the study of doping limits (r²SCAN+rVV10, against HSE06's band edges) gives WBSe3 in P-3m1 a p-type doping limit above the valence-band top of -1.87 eV. the study of doping limits (r²SCAN, against HSE06's band edges) gives Rb2SnO2 in P212121 a p-type doping limit above the valence-band top of 0.06 eV and a n-type doping limit below the conduction-band bottom of 0.48 eV. the study of doping limits (r²SCAN, against HSE06's band edges) gives Cs2MgTe2 in Ibam a p-type doping limit above the valence-band top of -0.03 eV. the study of doping limits (r²SCAN+rVV10, against HSE06's band edges) gives In4SbAsP2 in I-4 a p-type doping limit above the valence-band top of -0.48 eV and a n-type doping limit below the conduction-band bottom of -0.94 eV. the study of doping limits (r²SCAN, against HSE06's band edges) predicts that Na8Mg9Al6SiP16 in P1 has a p-type doping limit above the valence-band top of 0.82 eV, a n-type doping limit below the conduction-band bottom of 0.94 eV and a lower doping limit of 0.82 eV. the study of doping limits (r²SCAN, against HSE06's band edges) predicts that Ba3AgTeO6Cl in P21/m has a p-type doping limit above the valence-band top of 0.50 eV. the study of doping limits (r²SCAN+rVV10, against HSE06's band edges) predicts that luzonite-type In3GaAs4 in P-43m has a p-type doping limit above the valence-band top of -0.59 eV and a n-type doping limit below the conduction-band bottom of -0.96 eV. the study of doping limits (r²SCAN+rVV10, against HSE06's band edges) predicts that HgCdP4 in P21/c has a p-type doping limit above the valence-band top of -0.76 eV. the study of doping limits (r²SCAN, against HSE06's band edges) predicts that MgGa3GeP5 in I-42d has a p-type doping limit above the valence-band top of 0.99 eV, a n-type doping limit below the conduction-band bottom of 0.83 eV and a lower doping limit of 0.83 eV. the study of doping limits (r²SCAN+rVV10, against HSE06's band edges) gives InAlBr6 in R3 a p-type doping limit above the valence-band top of 0.23 eV and a n-type doping limit below the conduction-band bottom of 0.27 eV. the study of doping limits (r²SCAN, against HSE06's band edges) gives Ba6Cu4Sc3InO10Se4 in Amm2 a p-type doping limit above the valence-band top of -0.74 eV and a n-type doping limit below the conduction-band bottom of 2.02 eV. the study of doping limits (r²SCAN, against HSE06's band edges) gives In2SiO4F2 in Pnma a p-type doping limit above the valence-band top of 1.90 eV and a n-type doping limit below the conduction-band bottom of -0.52 eV.